Simulation summary

Mg$_3$CdSe$_4$ (magnesium cadmium selenide) in Pmn2$_1$, (230) face by r2SCAN+rVV10 → γ$_{surf}$ 0.56 J/m2
La$_{12}$Y$_{11}$BiO$_{24}$(O$_2$)$_{12}$ (100) surface in Cm by r²SCAN → γ$_{surf}$ 0.94 J/m2
Be$_8$Cd$_8$Ge$_{16}$AsP$_{31}$ (1-10) surface in P1 by r²SCAN → γ$_{surf}$ 0.84 J/m2
alpha-MnMoO4-type CrVO4 in C2/m, (001) surface by r2SCAN+U → γ$_{surf}$ 0.89 J/m2
Sc5CuIn3 in P63/mcm, (30-34) surface by r2SCAN+rVV10 → γ$_{surf}$ 1.46 J/m2
Ti5Al2C2N in R-3m, (10-11) surface by r²SCAN → γ$_{surf}$ 2.23 J/m2
Pr3SiS2 in Immm, (001) surface by r2SCAN+rVV10 → γ$_{surf}$ 1.07 J/m2
Cu$_2$HgSnSe$_3$S (001) surface in Cm by r2SCAN+rVV10 → γ$_{surf}$ 0.43 J/m2